Simulation summary

According to GGA-PBE, the (100) surface of TiSiO4 (space group Cmmm) (9.4 Å film) has an ionization potential of 7.43 eV. According to PW91, the ordered Si₁.₅Ge₀.₅C (100) surface (space group C2, no. 5) (15.2 Å thin film) has an ionization potential of 4.76 eV. According to DFT-LDA, the ClCsITl (110) surface (space group P4mm, no. 99) (3.5 Å thin film) has an ionization potential of 5.11 eV. According to GGA-PBEsol, the ordered Mg₀.₆Zn₀.₄O (110) surface (space group I4/mmm, no. 139) (4.2 Å thin film) has an ionization potential of 5.06 eV.